Calculations on the Y_Hf–V_O complex at the head-to-tail 90° (011) domain wall in orthorhombic Pca21 Hf0.5Zr0.5O2 (a twin that exchanges b and c, by the operation (a,c,b), cations ordered in planes that alternate along a, charge +1, defect at (0, 0, 0) and (0.25, -0.25, -0.25) of the non-polar parent's cell, 3-fold O site, one defect per 75 Å² of wall) with r²SCAN on r²SCAN+rVV10 geometries (remark: not checked against measurements; the periodic cell distorts the wall's potential step; uncorrected for its images' field, which can attract the wall) yield a magnitude of the defect energy difference between the two domains of 0.000 eV.
With r²SCAN on r²SCAN+rVV10 geometries, we obtain for an Y_Hf + V_O complex at the (010)-plane 180° domain wall in Pca2₁ orthorhombic HfO2 (for a complex in the +1 charge state at (0, 0, 0) and (0.25, -0.25, -0.25) of the nonpolar parent cell, 3-fold oxygen site, one complex per 53 Å² of Pbca-like wall, tetragonal distortion inverted, polar layers in registry) (remark: not checked against measurements; the defect partly reverses its neighbours; the defect changes its form as the wall passes; uncorrected for its images' field, which can attract the wall) a magnitude of the defect energy difference between the two domains of 0.082 eV.